Calculated properties

1. amorphous InGaZnO₄ quenched at 270 K/ps, O atom (bonded to 1 In, 1 Ga and 2 Zn; to 2 In, 1 Ga and 1 Zn without the defect; 3.87 Å from the defect) at interstitial H (charge +1; as a hydroxyl; nearest metals Zn at 2.4 Å, Zn at 2.5 Å, Zn at 2.6 Å, Ga at 2.6 Å and In at 2.6 Å): r2SCAN (remark: such values missed their lab check; a learned potential made the glass; the sign means little, as η is near 1) oxygen-17 quadrupolar coupling C_Q -2.61 MHz, quadrupolar asymmetry 0.99